Computed values

| compound | space group | system | method | remark | isotropic part of the ¹¹⁵In hyperfine interaction [MHz] | anisotropic ¹¹⁵In hyperfine interaction constant b (A∥ = a + 2b) [MHz] |
|---|---|---|---|---|---|---|
| monoclinic HfO2 | P21/c | In on Hf's site next to N on O's site, charge +3, spin 1/2, on the O site with 3 Hf at a mean 2.08 Å, about C1 symmetry, nucleus: In with 6 O at 2.07 to 2.26 Å, part of the defect, 2.93 Å from the atom with the most spin | HSE | the isotropic part lacks core polarization | -7.25 | 0.48 |
| c-indium oxide | - | (Ti$_{\mathrm{In}}$ + O$_{\mathrm{i}}$) complex, charge +2, spin 1/2, on the In site with 6 O at a mean 2.19 Å, about C1 symmetry, nucleus: In with 6 O at 2.09 to 2.27 Å, 2.27 Å from the atom with the most spin | PBEsol on HSE06 geometries | the isotropic part lacks core polarization | -23.9 | 0.53 |
| cubic indium phosphide | F-43m | (Si$_{\mathrm{In}}$ + H$_{\mathrm{i}}$) complex, charge +1, spin 1/2, about C3v symmetry, nucleus: In with 4 P at 2.54 to 2.59 Å, 6.86 Å from the atom with the most spin, mean of 3 alike | DD-PBE0 on HSE06 geometries | this charge is never the stable one; the isotropic part lacks core polarization | 121 | 7.58 |
| monoclinic IGZO | P2/m | (W$_{\mathrm{In}}$ + V$_{\mathrm{Ga}}$) complex, Ga and Zn ordered in rows, charge -1, spin 1/2, on the In site with 6 O at a mean 2.19 Å, about C1 symmetry, nucleus: In with 6 O at 2.12 to 2.26 Å, 3.34 Å from the atom with the most spin | PBEsol on HSE06 geometries | sensitive to the k-mesh; the isotropic part lacks core polarization | 625 | 5.03 |
| alpha-gallium nitride | - | (In$_{\mathrm{Ga}}$ + V$_{\mathrm{Ga}}$) complex, charge -2, spin 1/2, about Cs symmetry, nucleus: In with 4 N at 2.07 to 2.17 Å, part of the defect, 2.07 Å from the atom with the most spin | HSE | the isotropic part lacks core polarization | -162 | -3.31 |